Simulation summary

Within LDA, Al3 Cu1 Rh1 in P3m1, No. 156 (remark: doubtful: it includes the strain energy of another functional's geometry) is found to have a formation energy referenced to the P-3m1 phases of Cu2Al3 and Rh2Al3 of -101.7 meV per atom.